ωB97M-V//r2SCAN+rVV10 with a CCSD(T) cluster correction run on α-cristobalite SiO2(101) with 4.9 single silanols per nm², reaction O-Sn(NMe2)3* + H2O → O-Sn(NMe2)2(OH)* + HNMe2 (co-reactant's ligand exchange; following O-H* + Sn(NMe2)4 → O-Sn(NMe2)3* + HNMe2; the grafted Sn is bonded to one O of the surface), 1.63 nm² cell (remark: not checked against measurements) finished: adsorption energy before reaction (negative if bound) = -0.73 eV, reaction energy (from the separated reactants to the separated products) = 0.01 eV, reaction energy (from the separated reactants to the adsorbed products, before desorption) = -0.68 eV, desorption energy of the gaseous product = 0.69 eV
RPBE//r2SCAN+rVV10 run on clean Si(001)-(2×1), reaction B2H6(g) → BH3* + BH3* (dissociative adsorption; the two halves go to opposite ends of two neighbouring dimers) at whichever two nearby dimer atoms give the lowest path (bare Si and bare Si), 2.36 nm² supercell (remark: not checked against measurements) finished: adsorption energy before reaction (negative if bound) = 0.14 eV, reaction energy (from the separated reactants to the product) = -0.55 eV, reaction energy (from the separated reactants to the product, at the best site found) = -0.76 eV
ωB97M-V//r2SCAN+rVV10 with a CCSD(T) cluster correction run on H-terminated Si(001)-(2×1) with one subsurface Ge atom directly below the reaction site, reaction PH3(g) + H* → PH2* + H2(g) (exchange with a surface group; the two bonds swap partners) at a surface Si atom, 2.36 nm² supercell (remark: not checked against measurements) finished: adsorption energy before reaction (negative if bound) = -0.28 eV, reaction energy (from the separated reactants to the separated products) = -0.24 eV, reaction energy (from the separated reactants to the adsorbed products, before desorption) = -0.28 eV, desorption energy of the gaseous product = 0.04 eV